Computed values

## amorphous HfO2 with 6.7 OH per nm², tricarbonyl(trimethylenemethane)ruthenium adsorbed, 1.19 nm² cell
transition-state theory on optB88-vdW//r2SCAN+rVV10 results
remark: not checked against measurements; one patch of a glass that a learned potential made
Arrhenius activation energy E_a,des for desorption of the intact molecule, T = 250 °C: 0.84 eV
log10 of the rate coefficient for molecular desorption in s⁻¹ at 150 °C: 7.0
log10 of the rate coefficient for molecular desorption in s⁻¹ at 250 °C: 8.9
log10 of the rate coefficient for molecular desorption in s⁻¹ at 350 °C: 10.2
log10 of the rate coefficient for molecular desorption in s⁻¹ at 450 °C: 11.1

## O interstitial in 5:1:3 (In:Ga:Zn) amorphous In-Ga-Zn oxide, at a site where it rests at charge 0 as a peroxide ion, with O bonded to In at 2.17 Å, In at 2.21 Å, and O bonded to Zn at 2.00 Å, Zn at 2.07 Å, Zn at 2.19 Å
HISS results
remark: a learned potential made the glass; not checked against measurements, and a related check on crystals missed; a single hole may be bound too weakly; one site in one model
effective electron–electron correlation energy U: -0.26 eV